HSE06 predicts that Mg5BeNiO8 [#71] has a shear modulus (VRH average) of 104.1 GPa, a Hill-averaged Young's modulus of 256.8 GPa, a Poisson's ratio (Hill) of 0.234, a longitudinal sound velocity vl (polycrystalline) of 8.816 km s⁻¹, a transverse sound velocity vt of the polycrystalline aggregate of 5.198 km s⁻¹ and a ΘD (elastic) of 820.9 K.
PBEsol gives HfRuCoAl [#216] a shear modulus (VRH average) of 108.0 GPa, a Hill-averaged Young's modulus of 275.3 GPa, a C11 of 357.1 GPa, a C12 of 126.9 GPa, a C44 of 103.5 GPa and a Poisson's ratio (Hill) of 0.275.